At the PBEsol level, Al<sub>3</sub>NO<sub>3</sub> (R-3m) (under uniaxial strain of +2% in the [0001] direction) shows a mean transverse strain of -0.320 %.
At the MACE-MPA-0 (machine-learned potential) level, lanthanum iron aluminum oxide (La<sub>2</sub>FeAlO<sub>6</sub>) (Fm-3m) shows a lowest optical phonon at the zone centre (negative if imaginary) of -189.5 cm⁻¹.
According to PBEsol, lithium vanadium arsenide (Li<sub>7</sub>VAs<sub>4</sub>) (C2/c) (under +3.6% shear between [100] and [010]) (remark: doubtful) has a hole mass (harmonic mean over directions) of 1.081 m_e.
At the PBE+D4 level, Na (Im-3m) shows a bulk modulus of 8 GPa. Experimentally, it has a bulk modulus of 6.3 GPa (293 K).